First-principles data

Compound	Space group	System	Method	Result
Nb<sub>3</sub>N<sub>2</sub>	R-3c, no. 167	-	r²SCAN	free path beyond which half of the heat is carried at 300 K by the Boltzmann equation in r2SCAN 110.1 nm; share of the heat-carrying phonons' scattering that is by four-phonon collisions at 300 K by the Boltzmann equation in r2SCAN 11.1 %
Ga<sub>2</sub>VO<sub>4</sub>	P4<sub>1</sub>22, no. 91	-	r²SCAN+U	energy of formation -2.19 eV per atom
La2GaAlO6	R-3	-	r²SCAN	net moment 0.00 μB per atom
BaWO4	P21/c	-	r²SCANh	net moment 0.00 μB per atom
BaSi<sub>4</sub>O<sub>9</sub>	P-6c2, no. 188	-	HSE	calculated least direct gap 6.40 eV
Sr2BeSi2O7	P-421m	(110) surface	r²SCAN	surface energy 1.19 J/m²
SrCa2Ir	Pnma	spin-orbit: if heavy	the bands' velocities (r²SCAN, with PBEsol's spin-orbit correction)	plasma energy in r2SCAN, with any correction for spin-orbit coupling 2.09 eV
TiW<sub>8</sub>	I4/mmm, no. 139	-	r²SCAN	shear modulus 145 GPa; Young's modulus 373 GPa
ScTi<sub>2</sub>N<sub>2</sub>	Immm, no. 71	-	r²SCAN with the coupling to phonons	Sommerfeld coefficient γ in r2SCAN, with any correction for spin-orbit coupling 10.02 mJ/(mol K²)
SrSi6N8	Imm2	-	r²SCAN, of the electrons alone, at long wavelengths	birefringence 0.054; refractive index 2.072
Zn3Ni3(AsO4)4	P21/c	-	r²SCAN+U	shear modulus 38 GPa; Young's modulus 97 GPa
SrPd<sub>2</sub>Bi<sub>2</sub>	P2<sub>1</sub>/m, no. 11	(103) slab	r²SCAN+rVV10	work function 3.89 eV